{"formula": "free-standing (001) slab of nonpolar orthorhombic (Pbcn) ZrO2 with 6 cation layers", "case": "hkl in the 5.0 × 5.6 × 5.2 Å cell setting, 1 H2O/28 Å² adsorbed on each face", "xc": "HSE06 on r2SCAN+rVV10 geometries", "remark": "the same calculation in r2SCAN+rVV10 missed its lab check; the Pbcn crystal isn't quite a minimum; it may have no barrier to the lower form; rough, as the bare film leaves this phase; only metastable", "integral adsorption energy per H2O, starting from the uncovered film (negative for exothermic uptake) [eV]": -1.452}
{"formula": "T-phase (P42/nmc) HfO2 (112) film with 8 layers of metal ions and vacuum on both sides", "case": "hkl in the 3.6 × 3.6 × 5.2 Å cell setting, 1 HCl/36 Å² adsorbed on each face", "xc": "one-shot HSE06 on r2SCAN+rVV10 orbitals and geometries", "remark": "not checked against measurements; the bare film is only metastable; it may have no barrier to the lower form; only metastable", "integral adsorption energy per HCl, starting from the uncovered film (negative for exothermic uptake) [eV]": -2.827}